DFT results

MgZrF6 (P21/c, No. 14) was studied in r2SCAN+U, scaled to measurement, where its Mn²⁺ emission energy (r2SCAN+U) equals 2.11 eV.
A (21-3) slab of Mg8Rh4BeB23 (Pm, No. 6) was studied in r2SCAN, where its specific surface energy equals 1.93 J/m2.